{"compound": "(10-10) hexagonal ZnS surface", "system": "9.8 Å thick film", "method": "r2SCAN", "electron affinity χ [eV]": 3.38, "experimental value": "ZnS (zincblende, F-43m): electron affinity = 3.9 eV"}
{"compound": "B20 NiSi", "system": "Pt on the Ni site (Pt(Ni)), 1/16 substitution", "method": "PBE", "remark": "doubtful: it includes the strain energy of another functional's geometry", "substitution energy E_sub [eV]": 0.34}
{"compound": "(110) CsCl-type AgY surface", "system": "15.2 Å thick film", "method": "MACE-MPA-0 (machine-learned potential)", "E_surf [J/m^2]": 0.95}
{"compound": "(001) Ti2Ag surface", "space_group": "I4/mmm", "system": "6.0 Å thick film", "method": "LDA", "mean nearest-neighbour distance [Å]": 2.800, "film thickness t from the outermost nuclear positions [Å]": 3.884, "shortest interatomic distance [Å]": 2.800}
{"compound": "TiSnSe4", "space_group": "P3m1", "system": "neutral Se vacancy (site 2 of 4), 24-atom cell, from the pure elements", "method": "LDA", "remark": "doubtful: it includes the strain energy of another functional's geometry", "defect formation enthalpy ΔHf [eV]": 1.21}
{"compound": "CuAu-ordered AlGaAs2", "system": "neutral Ga vacancy (V(Ga)), 32-site supercell, all Δμ = 0 relative to the elemental phases", "method": "MACE-MPA-0 (machine-learned potential)", "defect formation enthalpy ΔHf [eV]": 2.78}
{"compound": "demicheleite-(I) (BiSI)", "space_group": "Pnma", "system": "(010) facet, 6.2 Å thick film", "method": "LAK", "remark": "doubtful: it includes the strain energy of another functional's geometry", "E_surf [J/m^2]": 0.40}
{"compound": "(001) WMo6 surface", "space_group": "C2/m", "system": "5.2 Å thick film", "method": "r2SCAN", "vacuum work function [eV]": 3.71}
{"compound": "Mn3Ir", "space_group": "P63/mmc", "system": "(0001) surface, 6.0 Å film", "method": "PBE", "remark": "doubtful: it includes the strain energy of another functional's geometry", "E_surf [J/m^2]": 2.78}
{"compound": "Cd3MnTe4", "space_group": "Pmm2", "method": "PBEsol", "highest spin moment of any atom [Bohr magnetons]": 4.098}
{"compound": "In6PAs5", "space_group": "P3m1", "system": "C substituting for As (site 2 of 5), 1 in 20", "method": "r2SCAN", "substitution energy E_sub [eV]": 3.49}
{"compound": "GaAlAsSb", "space_group": "P3m1", "system": "neutral As-on-Sb antisite defect (As(Sb)), -2% biaxial strain in the (0001) plane of the ordered structure, 36-atom supercell", "method": "LDA", "mean outward relaxation of the nearest neighbours around the defect [Å]": -0.134, "maximum host-atom displacement [Å]": 0.171}
{"compound": "α-Si3N4", "system": "C on the N site (C(N)) (site 2 of 4), 1/16 substitution", "method": "PBE", "lattice parameter along the a axis [Å]": 7.923, "unit-cell edge length c [Å]": 5.615, "mean distance between the dopant and its 3 nearest neighbours [Å]": 1.825, "relative change in mean atomic volume [%]": 1.127}
{"compound": "CdCu3S4", "space_group": "P3m1", "system": "neutral S vacancy (site 4 of 4), 32-atom cell", "method": "LDA", "DOS near EF (about ±0.4 eV) [states/eV per atom]": 0.543}
{"compound": "(100) RuNiGeSi surface", "space_group": "P21", "system": "14.0 Å thick film", "method": "r2SCAN", "calculated band gap [eV]": 0.00}
{"compound": "AlBN2", "space_group": "P-4m2", "system": "Zn on the Al site (Zn(Al)), 1/8 substitution", "method": "PBE+D3", "remark": "doubtful: it includes the strain energy of another functional's geometry", "substitution energy E_sub [eV]": 3.78}